compound, space group, functional, remark, result
Tl2MgF4, I4/mmm, HSE, -, energy of formation -2.59 eV/atom
RbPd2AuS4, Cmmm, r2SCAN+rVV10, -, net moment 0.00 μB/atom
BaAl4S7, Fmm2, r2SCANh, -, net moment 0.00 μB/atom
WCl3 (tungsten trichloride), R-3c, r2SCAN+U, -, largest atomic moment 1.88 μB; magnetisation 0.00 T; lead of parallel spins over the best other order -6.8 meV per magnetic atom
Tl3BaCl5, I4/mmm, DD-RSH-CAM with spin-orbit coupling, -, computed excess of the least direct gap over the band gap by DD-RSH-CAM 0.13 eV
YBiS3, Pnma, HSE, -, computed least direct gap 2.34 eV
BaAlH2, R-3m, r²SCAN, -, volume 19.8 Å³/atom
URhPdGaGe, P4/nmm, r²SCAN, the magnetic order is undecided, net moment 0.56 μB/atom